First-principles data

Task: estimate the DFT-PBEsol result for Co4La2Sb3As (Amm2).
Answer: energy relative to the composition-weighted average of LaCo2As2 and LaCo2Sb2 in their I4/mmm forms 2.368 meV atom⁻¹, ν (Hill average) 0.289, longitudinal wave velocity of the polycrystalline aggregate 4.684 km/s, aggregate shear-wave velocity V_S 2.553 km/s and Θ_D (elastic) 317.9 K